{"compound": "K₂SeBr₆", "space_group": "Fm-3m, No. 225", "system": "(001) in-plane biaxial strain of +2.25%", "method": "HSE06@PBE", "calculated band gap [eV]": 2.42}
{"compound": "SnTiPb₂O₆", "space_group": "Fm-3m, No. 225", "method": "LDA", "calculated band gap [eV]": 2.65}
{"compound": "AlInSc₂O₆", "space_group": "P-6m2, No. 187", "method": "HSE06", "calculated band gap [eV]": 4.04}
{"compound": "Mo₃P", "space_group": "I-42m, No. 121", "system": "(001) in-plane biaxial strain of -1.2%", "method": "PBEsol", "calculated band gap [eV]": 0.00, "measured": "unstrained Mo3P (I-42m): band gap 0 eV (a metal, no gap)"}
{"compound": "PbSn₂SiO₈", "space_group": "I-4m2, No. 119", "method": "HSE06@PBE", "calculated band gap [eV]": 1.78}
{"compound": "rutile MgF2", "space_group": "P42/mnm", "method": "PBE+D3(BJ)", "calculated band gap [eV]": 6.99, "measured": "band gap 12.0 eV"}
{"compound": "B2 NaI", "method": "r2SCAN", "calculated band gap [eV]": 3.08, "measured": "NaI (Fm-3m): band gap 5.8 eV"}
{"compound": "LiNbO3-type TaLiO₃", "method": "HSE06", "calculated band gap [eV]": 5.25, "measured": "band gap 4.7 eV"}
{"compound": "CuPtCo₂", "space_group": "Cm, No. 8", "method": "PBEsol", "calculated band gap [eV]": 0.00}
{"compound": "GeSi₃C₃Sn", "space_group": "P3m1, No. 156", "system": "external pressure of 6 GPa", "method": "TPSS", "calculated band gap [eV]": 0.00}
{"compound": "α-quartz SiO2", "space_group": "P3221", "method": "HSE06@PBE", "calculated band gap [eV]": 7.79, "measured": "band gap 9.0 eV (quartz, approximate)"}
{"compound": "C", "space_group": "Ia-3", "system": "+2.4% biaxial strain in the (110) plane, other dimensions held", "method": "PBE0@PBE", "calculated band gap [eV]": 4.36, "measured": "unstrained C (phase not stated): band gap 5.4 eV"}
{"compound": "In5PAs2Sb2", "space_group": "Cm", "method": "LDA", "calculated band gap [eV]": 0.00}
{"compound": "zinc-blende GaSb", "space_group": "F-43m, No. 216", "system": "(001) in-plane biaxial strain of +3%", "method": "PBE", "calculated band gap [eV]": 0.00, "measured": "unstrained GaSb (ZnS type, F-43m): band gap 0.7 eV (298 K)"}
{"compound": "MoSeTe", "space_group": "P6₃mc, No. 186", "system": "(0001) in-plane biaxial strain of -1.6%", "method": "PBEsol0", "calculated band gap [eV]": 1.71}
{"compound": "cubic perovskite CdKF₃", "method": "PBEsol+D3(BJ)", "calculated band gap [eV]": 2.89}